Computed values

Task: estimate the TM result for PdRh2 in I4/mmm.
Answer: E_form 0.06 eV atom⁻¹

Task: estimate the PET-OMat-S (machine-learned potential) result for Ga3PSb2 in Pmm2.
Answer: mean phonon thermal conductivity κph at a temperature of 300 K 10.93 W/m·K and isotropic average of the lattice thermal conductivity tensor at 300 K in the absence of isotopic disorder 11.10 W/m·K

Q: What does SCAN+rVV10 give for PtSnTe3S in P3m1 (-0.5% uniaxial strain along [11-20])?
A: The cell volume per atom is 25.5 Å³ per atom.

Q: What does PET-OMat-S (machine-learned potential) give for Y2PdAg in P4/mmm (-1% biaxial strain in the (110) plane)?
A: The energy relative to the unstrained structure is 1.696 meV per atom and the average in-plane stress (tensile positive) is -1.205 GPa.